| Formula | Space group | Case | Theory | Result |
|---|---|---|---|---|
| Nb2VZn | P4/mmm | - | TM | near-Fermi-level density of states (DOS, window half-width ≈ 0.2 eV) 0.868 states/eV per atom; average v_F 3.273 10⁵ m/s |
| Nb5Ni | Cmmm | at 15 GPa | r2SCAN | near-Fermi-level density of states (DOS, window half-width ≈ 0.2 eV) 0.871 states/eV per atom |
| YMn2GeSi | I4mm | - | PBEsol | near-Fermi-level density of states (DOS, window half-width ≈ 0.2 eV) 0.566 states/eV per atom; spin polarisation in the vicinity of the Fermi level -17.05 %; largest local magnetic moment (spin contribution) 1.790 μB |
| CeFe2Si2 | I4/mmm | - | PBEsol+SOC | near-Fermi-level density of states (DOS, window half-width ≈ 0.2 eV) 1.145 states/eV per atom |
| NbAl2 | Pmmn | - | r2SCAN | near-Fermi-level density of states (DOS, window half-width ≈ 0.2 eV) 0.545 states/eV per atom; Drude plasma energy ħω_p averaged over directions 5.746 eV; direction-averaged ρλ 9.899 10⁻¹⁶ Ω m² |
| Mo3Co3Al2 | R32 | - | r2SCAN | near-Fermi-level density of states (DOS, window half-width ≈ 0.2 eV) 0.850 states/eV per atom |
| CaMgPb | P4/nmm | at 2 GPa | LDA | near-Fermi-level density of states (DOS, window half-width ≈ 0.2 eV) 0.183 states/eV per atom |
| TaAlPt3 | Cmcm | - | r2SCAN | near-Fermi-level density of states (DOS, window half-width ≈ 0.2 eV) 0.310 states/eV per atom |
| V2Sn | I4/mmm | +2% (100) biaxial strain | r²SCAN+SOC | near-Fermi-level density of states (DOS, window half-width ≈ 0.2 eV) 0.612 states/eV per atom; average v_F 3.445 10⁵ m/s; E_strained − E_unstrained 8.855 meV/atom; mean biaxial stress (tension positive) 4.571 GPa |
| ordered W3Ge0.5Si0.5 | Pm-3 | - | rMS-RPBEl | near-Fermi-level density of states (DOS, window half-width ≈ 0.2 eV) 0.440 states/eV per atom |
| CrRh5 | Cmmm | - | r2SCAN | near-Fermi-level density of states (DOS, window half-width ≈ 0.2 eV) 0.939 states/eV per atom; spin polarisation in the vicinity of the Fermi level 22.24 %; Voigt–Reuss–Hill shear modulus 151.3 GPa; aggregate Young's modulus Y (VRH) 375.4 GPa; largest local magnetic moment (spin contribution) 2.694 μB; Poisson's ratio (Hill) 0.240 |
| MgZrAuZn | F-43m | - | WC | near-Fermi-level density of states (DOS, window half-width ≈ 0.2 eV) 0.414 states/eV per atom; average v_F 5.632 10⁵ m/s |